r²SCAN+rVV10 on rev-vdW-DF2 geometries predicts that an ordered monolayer of the sulfonic acid C8H18O3S (R-SO3H → RSO3* + ½ H2, R = octyl) on clean Mo(110) (3.58 molecules per square nanometre, with 1 in the computational cell) (remark: not checked against measurements) has a reaction energy per molecule relative to the uncoated surface and gas-phase molecules (negative = favorable) of -3.25 eV and a bare-surface work function Φ0 of 4.76 eV.
r²SCAN+rVV10 on rev-vdW-DF2 geometries predicts that an ordered monolayer of the alkyne C6H10 (R-C≡CH → RCC* + ½ H2, R = butyl) on clean Ru(0001) (3.97 molecules per square nanometre, with 1 in the computational cell) (remark: not checked against measurements) has a reaction energy per molecule relative to the uncoated surface and gas-phase molecules (negative = favorable) of -3.02 eV and a bare-surface work function Φ0 of 5.16 eV.
r²SCAN+rVV10 on rev-vdW-DF2 geometries predicts that an ordered monolayer of the phosphonic acid C10H6F17O3P (R-PO(OH)2 → RPO3H* + H*, R = 1H,1H,2H,2H-perfluorodecyl, H* on a surface anion) on bare (0001)-oriented α-Al2O3 substrate (2.56 molecules per square nanometre, with 1 in the computational cell) (remark: not checked against measurements; protons moved, so the layer isn't quite the equation's product; includes a rearrangement of the surface) has a reaction energy per molecule relative to the uncoated surface and gas-phase molecules (negative = favorable) of -5.33 eV.
BEEF-vdW on rev-vdW-DF2 geometries gives an ordered monolayer of the phosphonic acid C8H19O3P (R-PO(OH)2 → RPO3* + H2, R = octyl) on clean Cu(100) (5.26 molecules per square nanometre, with 2 in the computational cell) (remark: not checked against measurements) a reaction energy per molecule relative to the uncoated surface and gas-phase molecules (negative = favorable) of -0.10 eV and a bare-surface work function Φ0 of 4.74 eV.
optB88-vdW on rev-vdW-DF2 geometries predicts that an ordered monolayer of the phosphonic acid C8H19O3P (R-PO(OH)2 → RPO3H* + H*, R = octyl, H* on a surface anion) on bare m-HfO2(001) surface (3.79 molecules per square nanometre, with 1 in the computational cell) (remark: not checked against measurements) has a reaction energy per molecule relative to the uncoated surface and gas-phase molecules (negative = favorable) of -4.38 eV.
r²SCAN+rVV10 on rev-vdW-DF2 geometries predicts that an ordered monolayer of the thiol C11H24OS (R-SH → RS* + H*, R = 11-hydroxyundecyl, H* on a surface anion) on adsorbate-free anatase TiO2(101) (5.17 molecules per square nanometre, with 2 in the computational cell) (remark: not checked against measurements; protons moved, so the layer isn't quite the equation's product) has a reaction energy per molecule relative to the uncoated surface and gas-phase molecules (negative = favorable) of -1.87 eV.